Computed values

| Formula | Space group | Case | Functional | Result |
|---|---|---|---|---|
| In2Ga2S3Te3 | - | P substituting for S (site 1 of 3) in a sheet, 1 in 6 | r2SCAN meta-GGA | energy of substitution 1.65 eV |
| Ba2SrBi2 | P-3m1 | - | DFT (PBEsol) | enthalpy of formation -0.92 eV/atom |